Computed values

rVV10 predicts that As$_2$PbS$_2$Te$_2$ (space group R-3m, no. 166) has a min. optical phonon freq. at Γ (imag. as negative) of 30.55 cm⁻¹.
LDA gives Ag$_2$H (space group P-3m1, no. 164) an average volume per atom of 11.7 Å3/atom.
PBE0@PBE gives CdTe$_2$Zn (space group P-4m2, no. 115) (biaxially strained by -1.2% in the (110) plane) a calculated lowest direct bandgap of 2.398 eV.
PBE gives Ti2MoAlC2 (space group P63mc) (-3% biaxial strain in the (11-20) plane) a density of states N(E) averaged over approximately E$_F$ ± 0.4 eV of 0.343 states/eV per atom, an E(ε) − E(0) of 29.79 meV/atom and a mean in-plane normal stress in the tension-positive convention of -13.17 GPa.
PBE gives C$_8$GeSi$_7$ (space group R3m, no. 160) (biaxially strained by +1.6% in the (0001) plane) an average volume per atom of 11.0 Å3/atom.
MS2 gives MgSiN2 (space group R-3m) (remark: doubtful: it includes the strain energy of another functional's geometry) a total-energy difference E − E_Pna21 of 247.8 meV/atom.
r2SCAN gives Si$_4$TiW$_2$Zr (space group Pmm2, no. 25) (under an applied pressure of 4 GPa) an average volume per atom of 15.2 Å3/atom.
PBEsol gives ScTaFe2 (space group Fm-3m) (on the lattice of TiTaFe2) a total magnetic moment per atom of 0.00 Bohr magnetons per atom.